1. Ba2PdO4 (Cmmm): r²SCAN cell volume per atom 19.4 Å3/atom
2. BeCdO2 (I-42d), at 12 GPa: r²SCAN cell volume per atom 9.6 Å3/atom
3. Pd$_4$Te$_7$Se (P3m1): PBEsol cell volume per atom 23.3 Å3/atom
4. KNa$_2$Sb (R3m): OFR2 cell volume per atom 36.8 Å3/atom